DFT results

compound & case & theory & remark & result \\
\hline
bare Ru(0001) slab & HfCl4 adsorbed on a full inhibitor layer of butylamine (bound by BuNH2 → C4H10N* + ½ H2; 2.5 per nm²), 1.57 nm² cell, gas at 10 Pa & transition-state theory on optB88-vdW//r2SCAN+rVV10 & not checked against measurements; with estimated vibrations & common logarithm of the fraction of sites occupied by the intact molecule at equilibrium at 250 °C, disregarding reactions -4.1 \\
amorphous SiO$_2$ surface bearing 4.1 OH groups per nm² & HfCl4 adsorbed on a full inhibitor layer of dichlorodimethylsilane (bound by SiMe2Cl2 + H* → SiC2H6Cl* + HCl; 2.8 per nm²), 1.45 nm² cell, gas at 10 Pa & transition-state theory on r2SCAN+rVV10 & not checked against measurements; one patch of a glass that a learned potential made; the slab has a lower form; with estimated vibrations & common logarithm of the fraction of sites occupied by the intact molecule at equilibrium at 250 °C, disregarding reactions -9.0 \\
amorphous HfO$_2$ surface bearing 6.7 OH groups per nm² & MoO2Cl2 adsorbed on a full inhibitor layer of butanethiol (bound by BuSH + OH* → C4H9S* + H2O; 3.3 per nm²), less one molecule per cell,, 1.19 nm² cell, gas at 10 Pa & transition-state theory on ωB97M-V//r2SCAN+rVV10 & not checked against measurements; one patch of a glass that a learned potential made; with estimated vibrations & common logarithm of the fraction of sites occupied by the intact molecule at equilibrium at 400 °C, disregarding reactions -4.8 \\
bare Mo(110) slab & MoCl5 adsorbed on a full inhibitor layer of 2,2,6,6-tetramethyl-3,5-heptanedione (enol) (bound by Hthd → C11H19O2* + ½ H2; 1.3 per nm²), 1.54 nm² cell, gas at 10 Pa & transition-state theory on optB88-vdW//r2SCAN+rVV10 & not checked against measurements; its electronic state is in doubt; with estimated vibrations & common logarithm of the fraction of sites occupied by the intact molecule at equilibrium at 400 °C, disregarding reactions 0.0 \\